First-principles data

When Pd2SrSi2 [#139] (relaxed using the r2SCAN functional) is calculated with DFT-HSE06, the ballistic conductance per area (across the (001) plane) is 0.640 ×10¹⁵ S/m², the ballistic conductance per area (across the (100) plane) is 0.689 ×10¹⁵ S/m², the ballistic conductance per area (across the (110) plane) is 0.660 ×10¹⁵ S/m², the ballistic conductance per area (across the (101) plane) is 0.694 ×10¹⁵ S/m² and the ballistic conductance per area (across the (111) plane) is 0.675 ×10¹⁵ S/m².

We ran DFT-PBEsol on substitutional Mg on the Ta site at the 1/2⟨111⟩ screw dislocation in Ta [#229] (slip vector 1/2⟨111⟩, line sense along ⟨111⟩, one defect per 8.5 Å of dislocation length) and found that its distance from Mg to its nearest atom (in the bulk) is 2.88 Å and its Löwdin charge of Mg (in the bulk) is 1.20 e.

We ran DFT-PBEsol on the band of the O-H stretch of OH bonded to Hf (the highest in wavenumber of 3 such; one mode per cell) at the reacting site before the step Hf-O-H* + SiH3(NiPr2) → Hf-O-SiH3* + HNiPr2 (earlier: HfCl4 binds at O-H and loses Cl as HCl, then H2O replaces the grafted group's Cl with OH, releasing HCl (three times)) on SiO2(101) (α-cristobalite, 4.9 single silanols/nm²) (A_cell = 1.6 nm²) (remark: such values missed their lab check in r2SCAN+rVV10) and found that its harmonic wavenumber is 3828 cm-1.

When a C atom (bonded to 3 H and Al, and to Co of the surface) of intact adsorbed AlMe3 on bare CoSi2(111), ending in a Si-Co-Si trilayer (coverage 0.91 per nm²) is calculated with RPBE ΔSCF on r2SCAN+rVV10 geometries (remark: its lab check passed, but had no case like this; at best metastable, as a reacted form is lower), the core-level C 1s binding energy (from the Fermi level, calibrated to one measured line) is 283.82 eV.

When the GeH4 adsorption complex on clean Ru(0001) (coverage 0.99 per nm², reacted: split into GeH (on Ru) and 3 × H (on Ru), 3 Ge-H bonds opened) is calculated with r2SCAN+rVV10, the shortest bond from adsorbate Ge to surface Ru is 2.43 Å and the shortest bond from adsorbate H to surface Ru is 1.80 Å.

We ran rev-vdW-DF2 on Br in place of one Si atom 2.1 Å below the Ru/Si-terminated CsCl-type RuSi(110) surface and found that its height of Br above the clean surface's top atoms is -1.94 Å, its displacement of Br from the lattice site is 0.16 Å, its distance from Br to the nearest Ru is 2.39 Å, its Bader charge of Br is -0.12 e and its largest displacement of a host atom is 0.19 Å.

We ran transition-state theory on ωB97M-V//r2SCAN+rVV10 on the reaction Si-H* + BCl3 → Si-Cl* + BHCl2 on Si(110), with one H on each top Si atom (1.25 nm² cell, gas at 10 Pa) (remark: r2SCAN+rVV10 missed its lab check on sticking probabilities) and found that its Arrhenius activation energy of the reaction from the adsorbed state (250 °C) is 1.09 eV, its log10 of the rate constant of the reaction from the adsorbed state in s⁻¹ (250 °C) is 0.9, its log10 of the reverse rate constant in s⁻¹ (250 °C) is -1.0 and its log10 of the reaction probability per collision (250 °C) is -12.2.

When monoclinic (P21/c) HfO2 with Mg on 3.12% of the cation sites and compensating vacancies on 1.56% of the O sites (clamped to the polar phase's (111) plane at +3% biaxial strain, in its own lowest orientation, one quasi-random Hf31MgO63 cell) is calculated with DFT (LDA) (remark: not checked against measurements), the energy relative to the polar Pca21 film is -53.3 meV per formula unit.